First-principles data

r2SCAN meta-GGA gives Sr₂Co₄GaSi₃ (P4mm) a K_0 of 79 GPa.

r2SCAN meta-GGA predicts that a (112)-oriented Mn₂FeAl surface (Imm2) has a surface energy σ of 1.93 J m⁻².

r2SCANh gives tetragonal tungsten bronze Ba₃Ta₅O₁₅ a calculated E_g of 0.00 eV.

r2SCAN meta-GGA gives Ni2RhP (I-4) an elastic shear modulus of 49 GPa and a Young's modulus E of 136 GPa.